Relaxed structures from a DFT study of Bi on As's site in Al4Sb3As (P-43m)

They can include metastable forms and reference structures, such as a clean host or a free molecule. Learned potentials proposed many of the starting structures, and made any amorphous part.

A periodic cell (Al24As5BiSb18), relaxed in r2SCAN+rVV10:
48
Lattice="-6.0351 -6.0351 6.0351 -6.0351 6.0351 6.0351 -6.0351 0 -12.0703" pbc="T T T"
Al -7.457 1.421 -7.495
Sb -9.008 -2.969 -6.05
As -6.014 0.003 -6.053
Sb -9.006 2.976 -6.032
Al -7.451 -1.418 -4.597
Al -10.624 1.447 -4.596
Al -4.598 1.462 -4.62
Al -10.495 -4.45 -4.464
Sb -3.054 -0.007 -3.067
Sb -12.078 -2.965 -2.977
Sb -6.039 -3.013 -3.018
Sb -15.045 0.011 -3.049
Sb -9.055 -0.002 -3.029
Sb -12.064 2.972 -2.975
Al -4.588 -1.448 -1.457
Al -7.487 1.458 -1.471
Al -10.625 -1.412 -1.419
Al -13.505 1.418 -1.408
Al -10.616 4.581 -1.446
As -6.041 0.007 -0.051
Sb -9.05 -2.997 -0.002
As -12.063 0.004 0.042
Sb -9.052 3.007 -0.003
Al -7.475 -1.41 1.411
Al -4.595 1.42 1.398
Al -7.487 4.581 1.436
Al -13.512 -1.45 1.451
Al -10.618 1.459 1.463
Sb -12.064 -3.014 3.012
Sb -6.024 -2.965 2.964
Sb -9.047 -0.001 3.016
Sb -3.054 0.01 3.033
Sb -6.042 2.971 2.964
Sb -15.049 -0.007 3.057
Al -7.602 -4.453 4.452
Al -4.466 4.46 4.461
Al -10.648 -1.417 4.588
Al -4.604 -1.436 4.601
Al -7.477 1.446 4.586
Al -13.505 1.461 4.613
Bi -6.031 -6.026 6.029
Sb -9.091 -2.973 6.036
As -12.09 0.002 6.044
As -6.033 0.009 6.03
Sb -9.095 2.974 6.022
Al -7.461 -1.438 7.457
Al -10.645 1.421 7.483
Al -7.598 4.458 7.597

A periodic cell (Al48As11BiSb36), relaxed in r2SCAN+rVV10:
96
Lattice="6.0351 12.0703 6.0351 6.0351 6.0351 -12.0703 -6.0351 12.0703 -6.0351" pbc="T T T"
Sb 0.007 15.046 -15.047
Al 1.444 16.66 -13.513
Sb 2.977 9.093 -12.065
As 0.008 12.074 -12.069
Sb 3.019 15.088 -12.073
As 0 18.104 -12.064
Sb 3.017 21.127 -12.071
Al 4.59 10.628 -10.626
Al 1.453 13.519 -10.624
Al -1.451 16.653 -10.622
Al 4.589 16.655 -10.625
Al 1.451 19.555 -10.623
Al 4.584 22.694 -10.62
Sb -2.974 12.075 -9.097
Sb 3.017 12.069 -9.053
Sb 0 15.082 -9.059
Sb 6.034 15.086 -9.052
Sb 3.024 18.106 -9.058
Sb 6.038 21.127 -9.056
Sb 3.016 24.143 -9.051
Sb 2.975 6.04 -9.011
Sb 6.027 9.096 -9.009
Al 4.589 7.478 -7.478
Al 1.449 10.618 -7.487
Al 7.477 10.651 -7.452
Al -1.441 13.513 -7.483
Al 4.583 13.517 -7.482
Al 1.456 16.648 -7.499
Al 7.476 16.659 -7.479
Al 4.59 19.556 -7.489
Al 1.452 22.69 -7.485
Al 7.466 22.717 -7.489
Al 4.582 25.569 -7.459
As 0.021 18.105 -6.062
As 0.003 6.039 -6.03
Sb -2.975 9.011 -6.03
Sb 3.012 9.046 -6.036
As 0.007 12.069 -6.037
As 6.009 12.07 -6.015
Sb 9.009 15.044 -6.042
Sb -2.972 15.131 -6.045
Sb 3.018 15.088 -6.035
As 6.03 18.104 -6.035
Sb 3.027 21.126 -6.039
Al 1.447 7.483 -4.583
Al -1.442 10.626 -4.593
Al 4.572 10.613 -4.581
Al 1.448 13.52 -4.585
Al 7.454 13.5 -4.576
Al -1.416 16.687 -4.595
Al 4.588 16.654 -4.585
Al 1.46 19.535 -4.617
Al 7.48 19.548 -4.591
Al 4.618 22.689 -4.609
Al -4.463 13.648 -4.464
Al 10.497 16.532 -4.463
Sb 0.008 3.058 -3.061
Sb -0.006 21.08 -3.063
Sb 3.018 6.034 -3.019
Sb -0.001 9.054 -3.018
Sb 6.036 9.053 -3.018
Sb -2.98 12.063 -2.982
Sb 3.013 12.071 -3.014
Sb 0 15.093 -3.019
Sb 6.033 15.091 -3.009
Sb -3.015 18.1 -3.017
Sb 3.022 18.108 -3.022
Sb 6.039 21.12 -3.022
Al 1.574 22.567 -1.575
Al -1.45 7.483 -1.452
Al 4.589 7.482 -1.453
Al 1.453 16.659 -1.453
Al 4.613 19.534 -1.455
Al 1.445 4.593 -1.446
Al 1.447 10.62 -1.448
Al -1.43 13.52 -1.431
Al 4.582 13.521 -1.446
Al 7.463 16.653 -1.419
Al -1.446 19.547 -1.447
Bi 0.001 0 -0.001
As 0.001 6.039 0
Sb 3.019 9.051 -0.002
As 0.001 12.063 -0.001
As 6.036 12.069 -0.007
Sb 3.015 15.092 0.002
Sb 9.05 15.084 0.002
As 0.001 18.101 -0.001
Al 4.592 10.624 1.439
Al 1.43 13.519 1.429
Al 7.48 13.513 1.443
Al 4.583 16.682 1.428
Al 1.445 19.549 1.444
Al 1.452 7.482 1.451
Sb 2.979 12.058 2.977
Sb 3.016 18.106 3.014
Al 4.464 13.641 4.462

A periodic cell (Al24As5BiSb18), relaxed in HSE06:
48
Lattice="-6.0351 -6.0351 6.0351 -6.0351 6.0351 6.0351 -6.0351 0 -12.0703" pbc="T T T"
Al -7.46 1.424 -7.499
Sb -9.008 -2.969 -6.05
As -6.014 0.003 -6.054
Sb -9.006 2.976 -6.032
Al -7.454 -1.421 -4.594
Al -10.621 1.45 -4.592
Al -4.595 1.464 -4.616
Al -10.492 -4.447 -4.46
Sb -3.054 -0.006 -3.067
Sb -12.078 -2.965 -2.977
Sb -6.039 -3.013 -3.018
Sb -15.045 0.011 -3.049
Sb -9.055 -0.002 -3.029
Sb -12.064 2.972 -2.975
Al -4.584 -1.451 -1.461
Al -7.49 1.461 -1.475
Al -10.621 -1.415 -1.423
Al -13.508 1.421 -1.412
Al -10.612 4.578 -1.449
As -6.041 0.007 -0.051
Sb -9.05 -2.997 -0.002
As -12.063 0.004 0.042
Sb -9.052 3.008 -0.004
Al -7.478 -1.413 1.415
Al -4.591 1.423 1.402
Al -7.491 4.578 1.44
Al -13.516 -1.453 1.454
Al -10.615 1.461 1.467
Sb -12.064 -3.014 3.012
Sb -6.024 -2.965 2.964
Sb -9.047 0 3.016
Sb -3.054 0.011 3.033
Sb -6.042 2.971 2.964
Sb -15.049 -0.006 3.057
Al -7.606 -4.451 4.448
Al -4.463 4.457 4.457
Al -10.644 -1.42 4.584
Al -4.6 -1.439 4.597
Al -7.481 1.448 4.582
Al -13.508 1.464 4.609
Bi -6.031 -6.026 6.029
Sb -9.091 -2.972 6.036
As -12.09 0.001 6.044
As -6.033 0.009 6.03
Sb -9.095 2.975 6.022
Al -7.464 -1.441 7.461
Al -10.641 1.424 7.486
Al -7.602 4.455 7.601

A periodic cell (Al24As5BiSb18), relaxed in DD-RSH-CAM:
48
Lattice="-6.0351 -6.0351 6.0351 -6.0351 6.0351 6.0351 -6.0351 0 -12.0703" pbc="T T T"
Al -7.459 1.423 -7.498
Sb -9.008 -2.969 -6.05
As -6.014 0.003 -6.054
Sb -9.006 2.976 -6.032
Al -7.453 -1.421 -4.595
Al -10.621 1.449 -4.593
Al -4.596 1.464 -4.617
Al -10.493 -4.448 -4.461
Sb -3.054 -0.006 -3.067
Sb -12.078 -2.965 -2.977
Sb -6.039 -3.013 -3.018
Sb -15.045 0.011 -3.049
Sb -9.055 -0.002 -3.029
Sb -12.064 2.972 -2.975
Al -4.585 -1.45 -1.46
Al -7.489 1.46 -1.474
Al -10.622 -1.414 -1.422
Al -13.508 1.42 -1.411
Al -10.613 4.579 -1.449
As -6.041 0.007 -0.051
Sb -9.05 -2.997 -0.002
As -12.063 0.004 0.042
Sb -9.052 3.008 -0.004
Al -7.478 -1.412 1.414
Al -4.592 1.422 1.401
Al -7.49 4.579 1.439
Al -13.515 -1.452 1.453
Al -10.616 1.461 1.466
Sb -12.064 -3.014 3.012
Sb -6.024 -2.965 2.964
Sb -9.047 0 3.016
Sb -3.054 0.01 3.033
Sb -6.042 2.971 2.964
Sb -15.049 -0.007 3.057
Al -7.605 -4.451 4.449
Al -4.464 4.457 4.458
Al -10.645 -1.419 4.585
Al -4.601 -1.438 4.598
Al -7.48 1.448 4.583
Al -13.507 1.463 4.61
Bi -6.031 -6.026 6.029
Sb -9.091 -2.972 6.036
As -12.09 0.001 6.044
As -6.033 0.009 6.03
Sb -9.095 2.975 6.022
Al -7.463 -1.44 7.46
Al -10.642 1.423 7.486
Al -7.601 4.456 7.6
